- CsLiCu2Br4 in I222, +1% uniaxial strain along [100], other dimensions held: DFT (LDA) calculated band gap 2.21 eV
- TaS in I41md: hybrid DFT (HSE06) calculated band gap 0.00 eV
- CuBC4N4 (copper(I) tetracyanoborate) in P-43m: hybrid DFT (HSE06) calculated band gap 4.85 eV
- LaScC in Pmmn: HSE12s calculated band gap 0.00 eV